| Crystal | Symmetry | Case | Functional | Remark | Result |
|---|---|---|---|---|---|
| cyclo[C(CH3)(CHC(CH3)(O))OSi] adsorbed on Rh(100) | - | - | optB88-vdW//rev-vdW-DF2 | the same calculation in rev-vdW-DF2 missed its lab check | formation energy relative to CH₄(g), H₂O(g), SiH₄(g) and H₂(g) 1.18 eV |
| 3-atom iron cluster on the (111) surface of copper | - | lowest-energy flat-lying configuration | r²SCAN+rVV10 | - | minimum Fe–Fe distance within the cluster 2.33 Å; shortest bond length to surface Cu 2.45 Å; net Bader charge of the cluster 0.69 e; cluster-projected net spin moment, Hirshfeld scheme 9.9 μB; binding energy of the cluster to the surface, relative to the free cluster in the same frozen geometry (positive if bound) 6.29 eV |
| amorphous In-Ga-Zn oxide (In:Ga:Zn = 2:1:1) | - | O atom (bonded to 1 Ga and 3 Zn; 2.47 Å from the defect) at an O vacancy holding one H (charge -1; as H on metal; the missing O was bonded to 1 Ga and 2 Zn; nearest metals Zn at 1.6 Å, Ga at 1.6 Å, Zn at 2.6 Å, Zn at 2.7 Å and Zn at 3.4 Å) | HSE06 on r²SCAN geometries | such values missed their lab check; a learned potential made the glass; it may ionize in a larger cell; metals trap two of the electrons, and in HSE06 such forms are almost never as stable as charge +1 | ¹⁷O C_Q 4.16 MHz |
| gas-phase protolysis W((CH3)3CN)2(N(CH3)2)2 + HCOOH → W((CH3)3CN)2(N(CH3)2)(HCOO) + HN(CH3)2 | - | - | PW6B95-D3(BJ)//ωB97X-D3(BJ) | the same calculation in ωB97M-V missed its lab check on activation energies; a lower saddle may exist | activation enthalpy ΔH‡ at 298 K for the singlet pathway from isolated reactants -33.6 kJ/mol |
| Au | Fm-3m | Re_Au at the 60° 1/2⟨110⟩ dislocation, dislocation with b = 1/2⟨110⟩ lying along ⟨110⟩ in the (111) slip plane, defect–image distance 8.7 Å along the line | PBEsol | - | d_NN(Re) in the bulk 2.84 Å; net charge on the rhenium atom from Löwdin population analysis, in the bulk -0.26 e |
| a-InGaZnO₄ functionalized with OH at 6.9 groups/nm² | - | surface O atom (bonded to Ga and In, and to Ta of the adsorbate; 0.6 Å below the adsorbate-free surface's top heavy atom) beside the adsorbed product of the step O-H* + O-Ta(NMe2)4* → (O)2Ta(NMe2)3* + HNMe2 (earlier: Ta(NMe2)5 binds at O-H and loses NMe2 as HNMe2), coverage 0.86 × 10¹⁴ cm⁻² | HSE06 ΔSCF on r²SCAN+rVV10 geometries | its lab check passed, but had no case like this; one small patch, and a learned potential made the glass; the surface is metastable, as it has a lower form; the product may have lower forms | O 1s BE (vs. E_vac of the adsorbate-free surface, one-point calibration to experiment) 535.56 eV; ΔBE(O 1s) vs. the substrate peak 1.03 eV |
| gas-phase protolysis Ni(EtCp)2 + HI → Ni(EtCp)I + EtCpH | - | EtCpH: 1-ethylcyclopentadiene | PW6B95-D3(BJ)//ωB97X-D3(BJ) | the same calculation in ωB97M-V missed its lab check on activation energies | TS enthalpy relative to isolated reactants (triplet surface, T = 298 K) 43.6 kJ/mol |
| chd adsorbed on Ru(0001) precovered with 5.9 CH3 per nm² | - | 1.02 nm² cell, chd: 1,3-cyclohexadiene | rev-vdW-DF2 | - | Bader charge on the adsorbate (net) -0.36 e; Δφ on adsorption 0.08 eV; highest harmonic vibrational frequency of the adsorbate 3135 cm^-1 |
| amorphous oxide of Ga and Zn in the atomic ratio 1:5 | - | O atom (bonded to 1 Ga and 3 Zn; 3.58 Å from the defect) at an O vacancy (charge +2; the missing O was bonded to 1 Ga and 3 Zn; nearest metals Zn at 2.0 Å, Zn at 2.4 Å, Zn at 2.6 Å, Ga at 2.6 Å and Zn at 3.0 Å) | LAK on r²SCAN geometries | such values missed their lab check; a learned potential made the glass | ¹⁷O C_Q 3.60 MHz |
| α-quartz SiO2 | P3221 | Cd on Si's site, charge +1, spin 3/2, about C1 symmetry, nucleus: O with 1 Si at 1.59 Å and 1 Cd at 2.02 Å, 2.58 Å from the atom with the most spin | HSE06 | a lower, rearranged state exists | isotropic part of the ¹⁷O hyperfine tensor -14.0 MHz; uniaxial hyperfine constant b of the oxygen-17 nucleus (A∥ = a + 2b) -3.56 MHz; C_Q(¹⁷O) 3.55 MHz; η_Q 0.65; site spin magnetisation (Voronoi-cell integration) 0.073 electrons; integrated s spin density inside the atomic PAW sphere 0.006 electrons |
| m-HfO₂ | - | Ti dopant on a Hf site paired with an interstitial N atom, spin state with total moment 0 μB for defect charge +3 and 1 μB for defect charge +2, metastable form of the defect at charge +3 | HISS | such values missed their lab check | photoluminescence linewidth at 0 K for recombination of a conduction-band electron with the defect in charge state +3 0.64 eV |
| MoS₂ monolayer with S partially exchanged for Cl (2.9 × 10¹⁴ cm⁻²) | - | recoil ejection of MoCl from the surface, MoCl (bridging ligands included) kicked normal to and out of the surface, 4 Mo-S, 1 Mo-Cl and 2 Cl-Mo bonds to the surface, Mo lying 1.90 Å below the top atom, 1.40 nm² lateral cell, 0 K | HSE06 on r²SCAN geometries | not checked against measurements | energy required to fully detach neutral MoCl without re-optimisation of either fragment 8.74 eV |
| oxygen vacancy near the a-La₂O₃/a-SiO₂ interface | - | 5.8 Å from interface 2 in a-SiO₂, coordinated by 2 Si | HSE06 | one site in one model; a metastable level; this method missed its lab check; includes rebonding | vertical charge transition level above the VBM of amorphous La₂O₃ (charge +1 → 0) 4.60 eV; relaxation energy after the vertical transition from charge +1 to 0 3.29 eV; 1D configuration coordinate offset ΔQ, charge states +1/0 19.6 amu^½ Å |
| In-Ga-Zn oxide (amorphous, 1:4:1 metal atomic ratio) | - | O atom (bonded to 1 In, 1 Ga and 1 Zn; 3.01 Å from the defect) at an O vacancy holding one H (charge -1; as H on metal; the missing O was bonded to 3 Ga and 1 Zn; nearest metals Ga at 1.5 Å, Ga at 1.8 Å, Zn at 2.2 Å, Ga at 2.4 Å and Zn at 3.4 Å) | HSE06 on r²SCAN geometries | such values missed their lab check; a learned potential made the glass; it may ionize in a larger cell; metals trap two of the electrons, and in HSE06 such forms are almost never as stable as charge +1 | ¹⁷O C_Q 5.44 MHz |
| hydroxylated (001) surface of monoclinic ZrO₂ with 7.5 bridging OH groups per nm² | - | band of the Si-O stretch of O bonded to Si and two Zr (mixed with the skeletal bend at Si bonded to three C and O; one mode per cell) at the reacting site after the step O-H* + SiMe3(NMe2) → O-SiMe3* + HNMe2, lateral cell size 1.1 nm² | PBEsol | the product may have lower forms | mean internuclear distance r of the bonds taking part in the stretch 1.680 Å |
| AlH(CH3)2 adsorbed on Al-terminated Al3Ti(110) precovered with 3.6 N(CH3)2 per nm² | - | 1.4 nm² cell | rev-vdW-DF2 | the layer rearranges into a higher form than its reference, and a lower one may exist; an adsorbed state may be short-lived; it may split as it lands | Bader charge on the adsorbate (net) -0.13 e; Δφ on adsorption 0.38 eV; highest harmonic vibrational frequency of the adsorbate 2996 cm^-1 |
| 4H-SiC | - | vanadium dopant on a Si site paired with a C self-interstitial, 4H host, defect with charge +2 and Cs point-group symmetry | RPBE at r²SCAN's lattice | further local modes may be missing | ⟨d(C–C)⟩ over 2 C neighbors of the defect C 1.458 Å |
| HfZrO4 | Pc | Al on Zr's site next to C on O's site, polar orthorhombic phase, Hf and Zr in alternate (001) planes, charge 0, spin 1/2, on the O site with 1 Hf and 2 Zr at a mean 2.11 Å, about C1 symmetry, nucleus: O with 2 Hf at 2.03 to 2.14 Å and 1 Zr at 2.09 Å, 2.73 Å from the atom with the most spin | DD-PBE0 on HSE06 geometries | - | isotropic part of the ¹⁷O hyperfine tensor -10.2 MHz; uniaxial hyperfine constant b of the oxygen-17 nucleus (A∥ = a + 2b) -4.15 MHz; C_Q(¹⁷O) 1.42 MHz; site spin magnetisation (Voronoi-cell integration) 0.028 electrons |
| hydrogen at an interstitial site near the interface of nitrided SiO₂ with the polar basal faces of 4H-SiC | - | 0.2 Å into the amorphous SiO2 from interface 2, the C face, (000-1), of 4H-SiC against nitrided SiO2, bonded to 1 N at charge +1, bonded to 1 C at charge -1, Fermi level at the VBM of 4H-SiC, against H2 molecules | HSE06 | one site in one model; includes a wider rearrangement of the stack; its rebonding leaves an atom further out short of a bond; not checked against measurements | defect formation energy in charge state 0 0.15 eV; defect formation energy in charge state -1 1.64 eV |
| surface step TaI₅* + Si* → TaI₄* + SiI* on the Si-terminated TaSi₂(10-12) surface carrying 11.8 preadsorbed Si per nm² | - | simulation cell of 1.53 nm² in the surface plane | rev-vdW-DF2 | this method missed its lab check on clean surfaces' barriers; an adsorbed state may be short-lived; the surface itself rearranges; the barrier may be too high, as the path starts above the reactants' lowest state | activation energy relative to the separately adsorbed reactants 0.87 eV |
| NbN | P-6m2 | Ta migration by the vacancy mechanism, on Nb's site, paired with a vacancy of Nb, rich limits set by the pure elements or spontaneous vacancies, ignoring other compounds | optB86b-vdW on r²SCAN geometries | the same calculation in r2SCAN missed its lab check; diffusion in real samples may be far faster | activation energy of diffusion with equilibrium vacancies, Nb-rich 6.84 eV; activation energy of diffusion with equilibrium vacancies, N-rich 4.17 eV |
| B substituted at the Cu position in non-crystalline Cu₅₀Ta₅₀ | - | arithmetic mean over sites | RPBE on r²SCAN geometries | not checked against measurements; a learned potential made the glass; only 1 site gave a value; sites were chosen for an easy hop of the host's atom | attractive interaction energy with a neighbouring Cu vacancy (negative if repulsive) 0.15 eV; E_m into a neighbouring V_Cu 0.92 eV |
| reaction HCl* → Cl* + H* on Si-terminated Mo₃Si(110) precovered with 11.8 N per nm² | - | simulation cell of 1.35 nm² in the surface plane | RPBE//rev-vdW-DF2 | not checked against measurements; the surface itself rearranges; the layer rearranges into a lower form than its reference; an adsorbed state may be short-lived; the layer rearranges into a higher form than its reference, and a lower one may exist; the layer has a lower arrangement that the search missed; may include a further rebuilding of the surface | surface reaction energy ΔE, each adsorbate in its own cell -2.55 eV |
| the reaction Ni(CH2CHCH2)2* → Ni(CH2CHCH2)* + CH2CHCH2* on Ni-terminated δ-Ni2Si(100) (axes b < a < c) precovered with 7.6 H per nm² | - | 1.05 nm² cell | RPBE//rev-vdW-DF2 | it binds differently on the clean surface | E_TS(covered) − E_TS(clean), both relative to the gas phase 0.38 eV |